Zr2CHF (#156)
functional: r2SCAN+rVV10
width of the hyperbolic range of photon energy: 0.81 eV
chroma C*: 26
lightness L*: 80
redness a*: -4
yellowness b*: 25
least plasma energy over polarisations: 0.45 eV

AuSiP (R3m)
functional: r2SCAN+rVV10
volume: 20.0 Å³ per atom

LiAlF4 (#66)
functional: DFT-HSE06
calculated band gap: 9.82 eV

ScCo2B2 (#139)
functional: DFT-PBE
density: 6.00 g/cm³
energy above competing phases: -11 meV/atom
cohesive energy: 5.95 eV/atom
states at Fermi level: 0.43 per eV per atom

CuSCN (#186)
functional: r2SCAN, of the electrons alone, at long wavelengths
refractive index: 2.142
birefringence: 0.563

Ru2Pd2Be3Al (#123)
functional: DFT-r2SCAN
remark: the magnetic order is undecided
net magnetic moment: 0.00 μB per atom

OsPTe (#14)
functional: evGW0 from r2SCAN
least direct gap by evGW0: 2.06 eV

La5YF18 (#8)
functional: DFT-r2SCAN
volume: 13.3 Å³ per atom

Li3AlP2 (#72)
functional: DFT-r2SCAN
calculated least direct gap: 2.16 eV
lab value: Li3AlP2 (orthorhombic, Cmce): band gap = 2.75 eV (approximate value)

GeWO4 (#13)
functional: r2SCAN+D4
density: 6.46 g/cm³

TlNbOI4 (#5)
functional: r2SCAN+rVV10
static dielectric constant: 17.7

NaBe2F5 (#150)
functional: r2SCAN+rVV10
net magnetic moment: 0.00 μB per atom